## Be2Sn2PAs3 (C2), lead substitutional on tin (Pb_{Sn}), 25% Pb
DFT-HSE06 results
calculated largest energy gap near the Fermi level: 0.755 eV
calculated energy of the lowest unoccupied state relative to the highest occupied state: 0.755 eV